crystal & space group & case & theory & remark & result \\
\hline
β-Si$_3$N$_4$(0001) functionalized with NH$_2$ at 6.0/nm² and NH at 6.0/nm² & - & band of the N-Si stretch of SiH3 bonded to N (mixed with the Si-N stretch of NH bonded to two Si; one mode per cell) at the reacting site after the step N-H* + SiH3(NiPr2) → N-SiH3* + HNiPr2, 1.5 nm² surface cell & rev-vdW-DF2 & not checked against measurements; the product may have lower forms & integrated IR absorption intensity per cell, polarised along the surface normal 57 km/mol \\
indium gallium zinc oxide (InGaZnO$_4$) & P2/m, monoclinic & Hf replacing In next to Li replacing Zn ($\mathrm{Hf_{In}}$–$\mathrm{Li_{Zn}}$), Ga and Zn ordered in rows, charge 0, on the In site with 6 O at 2.17 to 2.23 Å, atom: Li with 5 O at 1.97 to 2.28 Å, part of the defect & r²SCAN & - & ground-state q$_{Bader}$(Li) 0.86 e \\
(101)-oriented α-cristobalite SiO$_2$ with a single-silanol surface concentration of 4.9 × 10¹⁴ cm⁻² & - & C atom (in CH3O3S; bonded to 3 H and S) of the adsorbed product of the step OH* + MeSO3H → O3SMe* + H2O, 0.61 nm⁻² coverage & HSE06 ΔSCF on r2SCAN+rVV10 geometries & not checked against measurements; the product may have lower forms & ΔBE(C 1s) vs. C bonded to 3 H and S in CH3SO3H(g) -0.35 eV \\
coincidence interface of Cu(111) with N-terminated TiN(111) & - & surface cell ratio 4:3, misorientation 30°, ε1 = -2.4% and ε2 = -2.4% in TiN & r²SCAN & this method missed its lab check; an idealized interface & work of adhesion 2.07 J/m^2 \\
gas-phase reaction Ge(hfac)2 → Ge(hfac) + hfac & - & hfac: hexafluoroacetylacetonato & r2SCAN-D4//PBE0-D3(BJ) & not checked against measurements & bond strength as the dissociation enthalpy at T = 298 K 311.3 kJ/mol \\
dissociation of adsorbed SiBr$_3$I into SiBr$_3$* and I* on Si-terminated TaSi$_2$(10$\bar{1}$2) & - & - & harmonic transition-state theory on RPBE//rev-vdW-DF2 & - & log10 of the reaction probability per incident gas molecule at 300 °C -10.5 \\
rhodium monosilicide (RhSi) & Pnma, orthorhombic & (102) face, outer planes as cut: Rh/Si/RhSi/Si at depths of 0.0/0.1/0.5/0.8 Å, axes: 5.6 × 3.1 × 6.4 Å & RPBE//rev-vdW-DF2 & not checked against measurements & specific surface energy 2.07 J/m^2 \\
gaseous n-Si4H10 & - & name: tetrasilane & ωB97M-V//ωB97X-D3(BJ) & not checked against measurements & anion vertical detachment energy 1.02 eV \\
tungsten monocarbide (WC) & P$\bar{6}$m2, hexagonal & WC-type phase, under pure shear stress on (0001) along [1$\bar{1}$00] & PBEsol & - & shear component of the Cauchy stress at an imposed shear strain of 1.4% 4.49 GPa; shear component of the Cauchy stress at an imposed shear strain of 3.5% 11.1 GPa; shear component of the Cauchy stress at an imposed shear strain of 7% 21.6 GPa; shear component of the Cauchy stress at an imposed shear strain of 10.5% 30.6 GPa; shear component of the Cauchy stress at an imposed shear strain of 12.2% 34.0 GPa; shear component of the Cauchy stress at an imposed shear strain of 14% 36.2 GPa \\
pentatitanium trisilicide (Ti$_5$Si$_3$) & P6$_3$/mcm, hexagonal & Zn diffusing by the vacancy mechanism, replacing titanium, with a titanium-site vacancy as its partner & RPBE on r2SCAN geometries & not checked against measurements & solute–vacancy binding energy (positive = attractive) 0.29 eV \\
self-trapped holes (a peroxide at charge +2) in amorphous In-Zn oxide (In:Zn = 1:1) & - & on atoms within a few Å of an O site at the top of the valence band, originally bonded to Zn at 1.95 Å, Zn at 1.97 Å, Zn at 2.16 Å, In at 2.17 Å, Fermi level at the conduction band minimum, against the perfect film & r²SCAN & a learned potential made the glass; not checked against measurements, and a related check on crystals missed; one site in one model & charged-state formation energy (q = +2) 1.59 eV \\
isolated Ru adatom on Cu(100) under 3% biaxial tensile strain & - & - & PBEsol & not checked against measurements; the adatom is metastable, as it's lower once it enters or rearranges the surface & E$_d$ (hopping, easiest direction) 1.000 eV; exchange diffusion barrier with a surface atom 0.409 eV \\
Sr3Hg2 & P4/mbm & r2SCAN structure & LAK & a lower, magnetic state may exist & Fermi velocity averaged over the Fermi surface 4.11 ×10⁵ m/s \\
a-In–Ga–Zn–O with cation ratio In:Ga:Zn = 4:2:3 & - & In atom (bonded to 6 O; 3.67 Å from the defect) at an O vacancy holding one H (charge -1; as H on metal; the missing O was bonded to 2 In and 1 Zn; nearest metals In at 1.7 Å, In at 2.1 Å, Zn at 2.1 Å, In at 3.4 Å and In at 3.5 Å) & LAK on r2SCAN geometries & such values missed their lab check, which had only other elements; a learned potential made the glass; metals trap two of the electrons, and in HSE06 such forms are almost never as stable as charge +1; the sign means little, as η is near 1 & ¹¹⁵In NQCC (C_Q) 89 MHz \\
formation of [Ni(CH$_2$N$_5$)$_2$(H$_2$O)$_4$] from [Ni(CH$_2$N$_5$)(H$_2$O)$_5$]⁺ and CH$_2$N$_5$⁻ in aqueous solution with loss of H$_2$O & - & ligand, in any protonation state: 5-aminotetrazolate & LC-ωPBE-D3(BJ)/SMD//B3LYP-D4 with no outer waters & the same calculation in ωB97M-V/SMD missed its lab check; the method's mean absolute error on like measurements is 8.8 log units & log K for binding at 25 °C 6.7 \\
porous OSG (SiCOH) with CH3/Si = 2/3 (Si$_{27}$C$_{18}$O$_{45}$H$_{54}$ cell) & - & reaction Si-CH3 + H2O → Si-OH + CH4 of one molecule with one Si-CH3 bond, scission of a representative 1.84 Å bond, with 3 O and 1 C around the attacked silicon and 3 H and 1 Si around the leaving carbon, whose other bonds lie 111°, 111° and 112° from it & r2SCAN+rVV10 & not checked against measurements; the glass is a bond-switching model & energy of the molecular precursor state relative to the gas-phase molecule plus the empty glass -0.26 eV \\